DFT results

We ran r2SCAN meta-GGA on dissolved Si in Zr (P63/mmc) (remark: this method missed its lab check) and found that its equilibrium activation energy of diffusion as an interstitial, from its most stable site is 1.79 eV.
When Zn solute in tetragonal MoSi<sub>2</sub> (molybdenum disilicide) (I4/mmm) (Δμ<sub>i</sub> ≤ 0 and vacancy E<sub>f</sub> ≥ 0 as the only bounds on the rich limits, no limits from other compounds) is calculated with RPBE on r2SCAN geometries (remark: not checked against measurements; may not be converged with the cell's size; this route is in doubt), the equilibrium activation energy of diffusion as an interstitial, from its most stable site (Mo-rich) is 6.67 eV and the equilibrium activation energy of diffusion as an interstitial, from its most stable site (Si-rich) is 5.98 eV.
When Mo solute in hexagonal NbN (niobium nitride) (P-6m2) (Δμ<sub>i</sub> ≤ 0 and vacancy E<sub>f</sub> ≥ 0 as the only bounds on the rich limits, no limits from other compounds) is calculated with PBEsol on r2SCAN geometries (remark: not checked against measurements), the equilibrium activation energy of diffusion as an interstitial, from its most stable site (Nb-rich) is 12.25 eV and the equilibrium activation energy of diffusion as an interstitial, from its most stable site (N-rich) is 14.91 eV.
When Pd solute in orthorhombic TiSi<sub>2</sub> (titanium disilicide) (Fddd) (Δμ<sub>i</sub> ≤ 0 and vacancy E<sub>f</sub> ≥ 0 as the only bounds on the rich limits, no limits from other compounds) is calculated with RPBE on r2SCAN geometries (remark: not checked against measurements), the equilibrium activation energy of diffusion as an interstitial, from its most stable site (Ti-rich) is 2.61 eV and the equilibrium activation energy of diffusion as an interstitial, from its most stable site (Si-rich) is 2.92 eV.
When Ag solute in orthorhombic NiSi (nickel monosilicide) (Pnma) (Δμ<sub>i</sub> ≤ 0 and vacancy E<sub>f</sub> ≥ 0 as the only bounds on the rich limits, no limits from other compounds) is calculated with r2SCAN meta-GGA (remark: not checked against measurements), the equilibrium activation energy of diffusion as an interstitial, from its most stable site (Ni-rich) is 4.20 eV and the equilibrium activation energy of diffusion as an interstitial, from its most stable site (Si-rich) is 3.40 eV.
When W solute in cubic TiC (titanium carbide) (Fm-3m) (Δμ<sub>i</sub> ≤ 0 and vacancy E<sub>f</sub> ≥ 0 as the only bounds on the rich limits, no limits from other compounds) is calculated with PBEsol on r2SCAN geometries (remark: not checked against measurements; a lower, disordered structure isn't counted; this route is in doubt), the equilibrium activation energy of diffusion as an interstitial, from its most stable site (Ti-rich) is 11.31 eV and the equilibrium activation energy of diffusion as an interstitial, from its most stable site (C-rich) is 11.98 eV.
When Ru solute in tetragonal Ta<sub>4</sub>N<sub>3</sub> (I4/mmm) (ordered compound, chemical-potential bounds set by the pure elements or by vacancy formation energy reaching zero, other compounds ignored) is calculated with PBEsol on r2SCAN geometries (remark: not checked against measurements; this route is in doubt), the equilibrium activation energy of diffusion as an interstitial, from its most stable site (Ta-rich) is 6.85 eV and the equilibrium activation energy of diffusion as an interstitial, from its most stable site (N-rich) is 7.85 eV.
When Zn solute in cubic TaC (tantalum carbide) (Fm-3m) (Δμ<sub>i</sub> ≤ 0 and vacancy E<sub>f</sub> ≥ 0 as the only bounds on the rich limits, no limits from other compounds) is calculated with optB86b-vdW on r2SCAN geometries (remark: not checked against measurements), the equilibrium activation energy of diffusion as an interstitial, from its most stable site (Ta-rich) is 7.47 eV and the equilibrium activation energy of diffusion as an interstitial, from its most stable site (C-rich) is 8.07 eV.
When Al solute in cubic CoSi<sub>2</sub> (cobalt disilicide) (Fm-3m) (Δμ<sub>i</sub> ≤ 0 and vacancy E<sub>f</sub> ≥ 0 as the only bounds on the rich limits, no limits from other compounds) is calculated with RPBE on r2SCAN geometries (remark: not checked against measurements), the equilibrium activation energy of diffusion as an interstitial, from its most stable site (Co-rich) is 4.13 eV and the equilibrium activation energy of diffusion as an interstitial, from its most stable site (Si-rich) is 3.51 eV.
We ran RPBE on r2SCAN geometries on Ni solute in orthorhombic Mo<sub>2</sub>C (dimolybdenum carbide) (Pbcn) (Δμ<sub>i</sub> ≤ 0 and vacancy E<sub>f</sub> ≥ 0 as the only bounds on the rich limits, no limits from other compounds) (remark: not checked against measurements) and found that its equilibrium activation energy of diffusion as an interstitial, from its most stable site (Mo-rich) is 3.57 eV and its equilibrium activation energy of diffusion as an interstitial, from its most stable site (C-rich) is 3.85 eV.
We ran PBEsol on r2SCAN geometries on Ti solute in cubic WN (tungsten mononitride) (Pm-3m) (Δμ<sub>i</sub> ≤ 0 and vacancy E<sub>f</sub> ≥ 0 as the only bounds on the rich limits, no limits from other compounds) (remark: not checked against measurements; this route is in doubt) and found that its equilibrium activation energy of diffusion as an interstitial, from its most stable site (W-rich) is 6.40 eV and its equilibrium activation energy of diffusion as an interstitial, from its most stable site (N-rich) is 6.40 eV.
When Ti solute in hexagonal TaSi<sub>2</sub> (tantalum disilicide) (P6<sub>2</sub>22) (Δμ<sub>i</sub> ≤ 0 and vacancy E<sub>f</sub> ≥ 0 as the only bounds on the rich limits, no limits from other compounds) is calculated with RPBE on r2SCAN geometries (remark: not checked against measurements), the equilibrium activation energy of diffusion as an interstitial, from its most stable site (Ta-rich) is 5.32 eV and the equilibrium activation energy of diffusion as an interstitial, from its most stable site (Si-rich) is 6.66 eV.
We ran r2SCAN meta-GGA on Cu solute in hexagonal WC (tungsten carbide) (P-6m2) (Δμ<sub>i</sub> ≤ 0 and vacancy E<sub>f</sub> ≥ 0 as the only bounds on the rich limits, no limits from other compounds) (remark: not checked against measurements) and found that its equilibrium activation energy of diffusion as an interstitial, from its most stable site (W-rich) is 5.69 eV and its equilibrium activation energy of diffusion as an interstitial, from its most stable site (C-rich) is 6.15 eV.
We ran r2SCAN meta-GGA on dissolved Co in TiN (Fm-3m) (rich limits set by the pure elements or spontaneous vacancies, ignoring other compounds) (remark: not checked against measurements) and found that its equilibrium activation energy of diffusion as an interstitial, from its most stable site (Ti-rich) is 4.44 eV and its equilibrium activation energy of diffusion as an interstitial, from its most stable site (N-rich) is 6.66 eV.
We ran optB86b-vdW on r2SCAN geometries on Ni solute in cubic Ta (tantalum) (Im-3m) (remark: the same calculation in r2SCAN missed its lab check) and found that its equilibrium activation energy of diffusion as an interstitial, from its most stable site is 2.61 eV.
We ran RPBE on r2SCAN geometries on dissolved Pt in WSi2 (I4/mmm) (rich limits set by the pure elements or spontaneous vacancies, ignoring other compounds) (remark: not checked against measurements; may not be converged with the cell's size; this route is in doubt) and found that its equilibrium activation energy of diffusion as an interstitial, from its most stable site (W-rich) is 6.12 eV and its equilibrium activation energy of diffusion as an interstitial, from its most stable site (Si-rich) is 6.44 eV.